Calculated properties

r2SCAN gives Y₃Bi₅O₁₂ (I4̄3m) an energy separation ΔE to the next valence band of 0.00 eV.
r2SCAN predicts that Ba7Pt(BO3)6 (R-3) has an energy separation ΔE to the next valence band of 0.00 eV.
r2SCAN gives CaSiO3 (Imma) an energy separation ΔE to the next valence band of 0.01 eV.
r2SCAN predicts that Na₂RhH₅ (Pnma) has an energy separation ΔE to the next valence band of 0.00 eV.
r2SCAN+rVV10 gives C17H19NO2 (P21) an energy separation ΔE to the next valence band of 0.00 eV.
r2SCAN+rVV10 gives K₂Li₂SnTe₄ (Fmm2) an energy separation ΔE to the next valence band of 0.10 eV.
r2SCAN predicts that NdIrH₆ (R3̄m) has an energy separation ΔE to the next valence band of 0.00 eV.
r2SCAN predicts that K3CoRh2Se6 (C2/m) has an energy separation ΔE to the next valence band of 0.00 eV.
r2SCAN+rVV10 predicts that C₁₁H₉Cl₂NO₂ (P1̄) has an energy separation ΔE to the next valence band of 0.01 eV.
r2SCAN gives Ca₂AgTaO₆ (P2₁/m) an energy separation ΔE to the next valence band of 0.00 eV.
r2SCAN+rVV10 predicts that TmOI (P4/nmm) has an energy separation ΔE to the next valence band of 0.00 eV.
r2SCAN predicts that BaSiN₂ (Pnma) has an energy separation ΔE to the next valence band of 0.00 eV.
r2SCAN gives BiZnVO₅ (P2₁/c) an energy separation ΔE to the next valence band of 0.00 eV.
r2SCAN predicts that LiBeP (P4/nmm) has an energy separation ΔE to the next valence band of 0.00 eV.
r2SCAN+rVV10 gives TlCaVS₄ (P2₁/m) an energy separation ΔE to the next valence band of 0.02 eV.
r2SCAN gives KNa₂RhH₆ (P3̄m1) an energy separation ΔE to the next valence band of 0.00 eV.
r2SCAN+rVV10 gives GeP₂S₆ (R3) an energy separation ΔE to the next valence band of 0.03 eV.
r2SCAN gives KMg₆(P₃O₁₀)(P₂O₇)₂ (P2₁/m) an energy separation ΔE to the next valence band of 0.00 eV.
r2SCAN gives ZnInGaS4 (I-4) an energy separation ΔE to the next valence band of 0.00 eV.
r2SCAN+rVV10 predicts that C₆H₇IO₃ (P2₁) has an energy separation ΔE to the next valence band of 0.15 eV.
r2SCAN+rVV10 predicts that Sr₈P₅Cl (I4̄) has an energy separation ΔE to the next valence band of 0.00 eV.
r2SCAN+rVV10 predicts that Bi4HgSeS6 (C2/m) has an energy separation ΔE to the next valence band of 0.05 eV.
r2SCAN+rVV10 gives NbSeCl (R3m) an energy separation ΔE to the next valence band of 1.64 eV.
r2SCAN+rVV10 predicts that C14H10O6S (P21/m) has an energy separation ΔE to the next valence band of 0.00 eV.